Calculated properties

DFT-PBEsol run on MgAg2Zn (Fm-3m), r2SCAN structure finished: ballistic conductance per unit area across the (001) plane = 0.856 ×10¹⁵ S/m², ballistic conductance per unit area across the (110) plane = 0.838 ×10¹⁵ S/m², ballistic conductance per unit area across the (111) plane = 0.876 ×10¹⁵ S/m²
DFT-HSE06 run on Lu2Au2In (P4/mbm), r2SCAN structure finished: ballistic conductance per unit area across the (001) plane = 0.647 ×10¹⁵ S/m², ballistic conductance per unit area across the (100) plane = 0.296 ×10¹⁵ S/m², ballistic conductance per unit area across the (110) plane = 0.284 ×10¹⁵ S/m², ballistic conductance per unit area across the (101) plane = 0.617 ×10¹⁵ S/m², ballistic conductance per unit area across the (111) plane = 0.594 ×10¹⁵ S/m²
r2SCAN with spin–orbit coupling run on D024 ZrPt3 (P6_3/mmc, hexagonal), r2SCAN-relaxed structure finished: ballistic conductance per unit area across the (0001) plane = 0.147 ×10¹⁵ S/m², ballistic conductance per unit area across the (10-10) plane = 0.0869 ×10¹⁵ S/m², ballistic conductance per unit area across the (11-20) plane = 0.0872 ×10¹⁵ S/m², ballistic conductance per unit area across the (10-11) plane = 0.103 ×10¹⁵ S/m²
DFT-HSE06 run on Li2AuSn2 (I4_1/amd, tetragonal), r2SCAN-relaxed structure finished: ballistic conductance per unit area across the (001) plane = 0.314 ×10¹⁵ S/m², ballistic conductance per unit area across the (100) plane = 0.417 ×10¹⁵ S/m², ballistic conductance per unit area across the (110) plane = 0.418 ×10¹⁵ S/m², ballistic conductance per unit area across the (101) plane = 0.415 ×10¹⁵ S/m², ballistic conductance per unit area across the (111) plane = 0.416 ×10¹⁵ S/m²
DFT-HSE06 run on Ca5Hg3 (I4/mcm, tetragonal), r2SCAN-relaxed structure finished: ballistic conductance per unit area across the (001) plane = 0.379 ×10¹⁵ S/m², ballistic conductance per unit area across the (100) plane = 0.305 ×10¹⁵ S/m², ballistic conductance per unit area across the (110) plane = 0.322 ×10¹⁵ S/m², ballistic conductance per unit area across the (101) plane = 0.338 ×10¹⁵ S/m², ballistic conductance per unit area across the (111) plane = 0.337 ×10¹⁵ S/m²
r2SCAN with spin–orbit coupling run on SnTaS2 (P6_3/mmc, hexagonal), r2SCAN-relaxed structure finished: ballistic conductance per unit area across the (0001) plane = 0.107 ×10¹⁵ S/m², ballistic conductance per unit area across the (10-10) plane = 0.439 ×10¹⁵ S/m², ballistic conductance per unit area across the (11-20) plane = 0.425 ×10¹⁵ S/m², ballistic conductance per unit area across the (10-11) plane = 0.438 ×10¹⁵ S/m²
DFT-r2SCAN run on LaCu2Ge2 (I4/mmm, tetragonal), r2SCAN-relaxed structure finished: ballistic conductance per unit area across the (001) plane = 0.505 ×10¹⁵ S/m², ballistic conductance per unit area across the (100) plane = 0.458 ×10¹⁵ S/m², ballistic conductance per unit area across the (110) plane = 0.438 ×10¹⁵ S/m², ballistic conductance per unit area across the (101) plane = 0.474 ×10¹⁵ S/m², ballistic conductance per unit area across the (111) plane = 0.451 ×10¹⁵ S/m²
DFT-r2SCAN run on Pd2Zn (Pnma, orthorhombic), r2SCAN-relaxed structure, b < a < c finished: ballistic conductance per unit area across the (111) plane = 0.435 ×10¹⁵ S/m²
TASK run on epsilon-Cu3Sn (Pmmn), with the a axis shorter than b (remark: not checked against measurements) finished: ballistic conductance per unit area across the (111) plane = 0.775 ×10¹⁵ S/m², direction-averaged specific Sharvin conductance = 0.768 ×10¹⁵ S/m²
LAK run on Y2B3C2 (Cmmm, orthorhombic), crystal structure from r2SCAN, cell edges a, c, b in order of increasing length finished: ballistic conductance per unit area across the (111) plane = 0.485 ×10¹⁵ S/m²
DFT-PBEsol run on RhSn2 (Cmce, orthorhombic), structure optimized with r2SCAN, axes chosen so that a > c > b finished: ballistic conductance per unit area across the (001) plane = 0.417 ×10¹⁵ S/m², ballistic conductance per unit area across the (100) plane = 0.165 ×10¹⁵ S/m², ballistic conductance per unit area across the (010) plane = 0.414 ×10¹⁵ S/m², ballistic conductance per unit area across the (110) plane = 0.378 ×10¹⁵ S/m², ballistic conductance per unit area across the (101) plane = 0.380 ×10¹⁵ S/m², ballistic conductance per unit area across the (011) plane = 0.391 ×10¹⁵ S/m²
DFT-HSE06 run on Pd5TlAs (P4/mmm), r2SCAN structure finished: ballistic conductance per unit area across the (001) plane = 0.242 ×10¹⁵ S/m², ballistic conductance per unit area across the (100) plane = 0.190 ×10¹⁵ S/m², ballistic conductance per unit area across the (110) plane = 0.203 ×10¹⁵ S/m², ballistic conductance per unit area across the (101) plane = 0.203 ×10¹⁵ S/m², ballistic conductance per unit area across the (111) plane = 0.204 ×10¹⁵ S/m²